Simulation summary

* cubic Pd (No. 225), He_i center, helium pressure of 1 bar, provided no compound is formed: r2SCAN+rVV10 on rescaled r2SCAN geometries (remark: not checked against measurements; run without spin, though r2SCAN would give the crystal moments) log10 of the solubility in He atoms per host atom (100 °C) -56.6, log10 of the solubility in He atoms per host atom (400 °C) -33.6, log10 of the solubility in He atoms per host atom (800 °C) -22.7